Computed values

Compound, Case, Theory, Remark, Result
isolated slab with 8 metal-atom layers built from bulk ferroelectric Pca21 Hf0.5Zr0.5O2 in the (010) orientation, "polar direction c, Hf/Zr/Hf/Zr plane sequence, each surface loses 2 O per 27 Å² cell and gains 2 F per O lost", r2SCAN+rVV10, not checked against measurements, average surface M–F_2c bond length 2.13 Å; average Bader charge on surface F atoms bonded to 2 cations -0.74 e; average surface M–O_4c bond length 2.20 Å; average Bader charge on surface O atoms bonded to 4 cations -1.33 e
isolated slab with 6 metal-atom layers built from bulk ferroelectric Pca21 ZrO2 in the (001) orientation, "bulk polarization along c, both surfaces with 2 HF adsorbed apiece per 27 Å² cell, surface polarity assigned as cleaved", r2SCAN+rVV10, "not checked against measurements; the film left that phase as it relaxed, and what it became depends on the search", mean bond length of fluorine with 2 cation neighbours on the negatively polarised face 2.16 Å; average net Bader charge of F with 2 cation neighbors at the P− surface -0.79 e; mean bond length of oxygen with 3 cation neighbours on the negatively polarised face 2.08 Å; average net Bader charge of O with 3 cation neighbors at the P− surface -1.29 e; average M–OH distance for OH bridging 2 metal centers on the P− side 2.16 Å; average Bader charge q_B of OH bridging 2 cations on the negatively polarised face -0.65 e